We ran r²SCAN on hexagonal PdAu6In (P-6m2) and found that its absorption cross section per unit volume of a small sphere in water from 400 to 700 nm is 24 μm²/μm³ and its absorption cross section per unit volume of a small sphere in water from 700 to 1350 nm is 3.4 μm²/μm³.
We ran r²SCAN on Ru2MoGe (P4/mmm) and found that its absorption cross section per unit volume of a small sphere in water from 400 to 700 nm is 8.9 μm²/μm³ and its absorption cross section per unit volume of a small sphere in water from 700 to 1350 nm is 3.7 μm²/μm³.